{"compound": "Ga₃AlP₄", "space_group": "P3m1", "system": "Pb replacing Al (Pb(Al)) (site 1 of 2), 1 out of 6", "method": "DFT-PBEsol", "remark": "doubtful", "net spin moment of the cell [μB]": 0.114, "largest spin moment on one atom [μB]": 0.014}
{"compound": "zircon-type yttrium orthovanadate", "system": "Pt replacing vanadium (Pt(V)), doped with 16.7% platinum", "method": "LAK", "net spin moment of the cell [μB]": 1, "largest spin moment on one atom [μB]": 0.466}